PBEsol predicts that Cs2IrKO6 (space group Fm-3m) has a VRH Poisson's ratio of 0.286, a vL (polycrystal) of 3.489 km s⁻¹, a transverse acoustic velocity vT in polycrystalline form of 1.911 km s⁻¹ and a θD from elastic constants of 242.8 K.
r2SCAN gives As3B4N (space group P-43m) a VRH Poisson's ratio of 0.146, an empirical Vickers hardness estimate of 23.66 GPa, a vL (polycrystal) of 8.634 km s⁻¹, a transverse acoustic velocity vT in polycrystalline form of 5.558 km s⁻¹ and a θD from elastic constants of 804.0 K.